First-principles data

Q: What does PBEsol give for platinum on the iridium site (14-fold site) in Mg2Ir5ZnB2 (space group P4/mbm) (substitution level 1/20) (remark: doubtful)?
A: The substitution energy is -0.53 eV.

Q: What does r²SCAN+SOC give for As substituting for Ge in Y5Ge3C (space group P63/mcm) (1 in 12) (remark: doubtful: it includes the strain energy of another functional's geometry)?
A: The substitution energy is -1.39 eV.

Task: estimate the SG4 result for molybdenum on the niobium site in Nb2WCo9 (space group P4/mmm) (substitution level 1/8) (remark: doubtful: it includes the strain energy of another functional's geometry).
Answer: substitution energy 0.62 eV

Task: estimate the HSE06 result for bismuth on the tin site (next to 1 Ge and 3 Sn) in Sn5Ge2Si5 (space group Pm) (substitution level 1/10) (remark: doubtful: it includes the strain energy of another functional's geometry).
Answer: substitution energy 0.79 eV

Task: estimate the r²SCAN result for mercury on the gallium site (9-fold site) in YPd6Ga4 (space group P-6m2) (substitution level 1/12).
Answer: substitution energy 1.96 eV

Task: estimate the r²SCAN result for silicon on the gallium site in Co2Ga2Ge (space group P-3m1) (substitution level 1/12).
Answer: substitution energy -0.21 eV

Q: What does PET-MAD-S 1.6 (machine-learned potential) give for tantalum on the hafnium site in HfNiCuIn (space group P-3m1) (substitution level 1/8)?
A: The substitution energy is 1.10 eV.

Task: estimate the SOGGA result for bismuth on the tin site in Sn2GeTe4 (space group P-1) (substitution level 1/10) (remark: doubtful: it includes the strain energy of another functional's geometry).
Answer: substitution energy 0.20 eV

Q: What does PBEsol give for S substituting for C (site 1 of 2) in Si6C (space group R3m) (1 in 8)?
A: The substitution energy is -2.60 eV.

Task: estimate the LAK result for gallium on the aluminum site (next to 8 Ag and 4 Al) in Ag5Al3 (space group P-4m2) (substitution level 1/12) (remark: doubtful: it includes the strain energy of another functional's geometry).
Answer: substitution energy 0.09 eV

Q: What does N12 give for phosphorus on the selenium site in NiCo2Se4 (space group I4_1/amd) (substitution level 1/16) (remark: doubtful: it includes the strain energy of another functional's geometry)?
A: The substitution energy is 0.32 eV.

Task: estimate the PBEsol result for Pb substituting for Mg (next to 9 In and 3 Mg) in Mg4In3 (space group P63/m) (1 in 16) (remark: doubtful).
Answer: substitution energy 0.38 eV

Q: What does r²SCAN+rVV10 give for nickel on the molybdenum site in γ-molybdenum monocarbide (substitution level 1/18)?
A: The substitution energy is 3.29 eV.

Task: estimate the r²SCAN+rVV10 result for cadmium on the zinc site in ZnBi2MnO6 (space group R3) (substitution level 1/4).
Answer: substitution energy 1.17 eV

Q: What does HSE06+D3(BJ) give for Te substituting for S (site 1 of 3) in orpiment (As2S3) (space group P21/c) (1 in 24) (remark: doubtful: it includes the strain energy of another functional's geometry)?
A: The substitution energy is 0.53 eV.

Task: estimate the LDA result for Ni substituting for Rh in NaRhSe2 (space group R-3m) (1 in 7) (remark: doubtful: it includes the strain energy of another functional's geometry).
Answer: substitution energy 0.83 eV

Task: estimate the r²SCAN result for phosphorus on the silicon site (site 2 of 3) in ordered Ge0.8125Si0.1875 (space group Cm) (substitution level 1/12) (remark: doubtful).
Answer: substitution energy 0.59 eV

Q: What does r²SCAN+SOC give for tantalum on the niobium site in NbW6Mo (space group P4/mmm) (substitution level 1/4) (remark: doubtful: it includes the strain energy of another functional's geometry)?
A: The substitution energy is -0.17 eV.

Task: estimate the r²SCAN result for phosphorus on the oxygen site (3-fold site) in ordered Hf0.75Ti0.25O2 (space group P-43m) (substitution level 1/16).
Answer: substitution energy 8.75 eV

Q: What does MS-PBEl give for zirconium on the hafnium site (site 3 of 3) in Hf5Ti2C7 (space group P-1) (substitution level 1/10) (remark: doubtful: it includes the strain energy of another functional's geometry)?
A: The substitution energy is 0.18 eV.

Q: What does BEEF-vdW give for V substituting for Au in purple plague (AuAl2) (space group Fm-3m) (1 in 8) (remark: doubtful: it includes the strain energy of another functional's geometry)?
A: The substitution energy is 2.21 eV.

Task: estimate the TM result for bismuth on the tellurium site (site 1 of 2) in Cd3Hg3S4Te2 (space group P3m1) (substitution level 1/6) (remark: doubtful: it includes the strain energy of another functional's geometry).
Answer: substitution energy 1.17 eV

Q: What does rVV10 give for iodine on the tellurium site (site 1 of 2) in ordered PtS0.25Se1.25Te0.5 (space group P3m1) (substitution level 1/6)?
A: The substitution energy is 0.27 eV.

Task: estimate the PET-OMat-S (machine-learned potential) result for copper on the cadmium site in ordered Mg0.5Cd0.25Zn0.25Te (space group Amm2) (substitution level 1/4).
Answer: substitution energy 0.97 eV

Task: estimate the PET-OMat-S (machine-learned potential) result for arsenic on the sulfur site (site 3 of 5) in NbW3S5Te3 (space group P3m1) (substitution level 1/15) (remark: doubtful: it includes the strain energy of another functional's geometry).
Answer: substitution energy 1.30 eV

Task: estimate the r²SCAN+D3(BJ)-ATM+SOC result for lanthanum on the strontium site (9-fold site) in SrGe2 (strontium digermanide) (space group Pnma) (substitution level 1/8) (remark: doubtful).
Answer: substitution energy -0.10 eV

Q: What does PBEsol give for mercury on the zinc site in La2Ir4ZnGe3 (space group P-4m2) (substitution level 1/4)?
A: The substitution energy is 1.12 eV.

Task: estimate the HSE06 result for bismuth on the antimony site (next to 1 Al and 3 In) in ordered In0.5Al0.5P0.5Sb0.5 (space group P3m1) (substitution level 1/18).
Answer: substitution energy 0.60 eV

Q: What does LDA give for antimony on the titanium site in C15 TiCr2 (substitution level 1/8) (remark: doubtful: it includes the strain energy of another functional's geometry)?
A: The substitution energy is 0.55 eV.

Task: estimate the PBEsol result for arsenic on the phosphorus site (next to 3 Pd) in La2PtPdP2 (space group P-6m2) (substitution level 1/8).
Answer: substitution energy 0.28 eV

Q: What does PBEsol give for hafnium on the tantalum site (14-fold site) in Ta4Mo3 (space group I4/mmm) (substitution level 1/20)?
A: The substitution energy is 0.53 eV.

Q: What does r²SCAN give for P substituting for Ge (site 1 of 2) in GeSi3 (space group P-4m2) (1 in 12) (remark: doubtful)?
A: The substitution energy is 0.31 eV.